{"compound": "Ba2AuGa3Ge4", "space_group": "P-4m2", "system": "neutral Ga vacancy (4-fold site), 30-atom cell, from the pure elements", "method": "MACE-MPA-0 (machine-learned potential)", "formation energy [eV]": 0.39}